1. ferroelectric LiTaO3 (R3c), O vacancy: r2SCAN with HSE06 band edges (remark: further charges may be stable) ZPL energy for hole capture by the +1 charge state 4.23 eV, lattice reorganization energy λ (h⁺ capture, initial q = +1) 1.21 eV, mean phonon energy Eph for capture of a hole by the +1 charge state 58 meV, lower bound to the Huang-Rhys S factor for hole capture at a centre in charge state +1 20.8, classical hole capture barrier from the configuration coordinate diagram (initial charge +1) 1.87 eV, PL peak position for radiative hole capture by the +1 charge state 3.02 eV
2. β-gallium monosulfide, N_{S}: r2SCAN+rVV10 with HSE06 band edges ZPL energy for electron capture by the 0 charge state 1.82 eV, relaxation energy E_rel (electron capture, initial charge 0) 0.24 eV, mean phonon energy ħω for electron capture at q = 0 33 meV, lower bound on the HR factor for electron capture at charge 0 7.2, classical electron capture barrier ΔEb (initial charge 0) 2.66 eV, Eem (radiative e⁻ capture, initial charge 0) 1.59 eV